Calculated properties

[SOGGA] Y2Pt2Bi in P4/mbm, tetragonal, lanthanum on the yttrium site, 1-in-12 replacement: DOS within ~0.4 eV of E_F = 0.427 states/eV per atom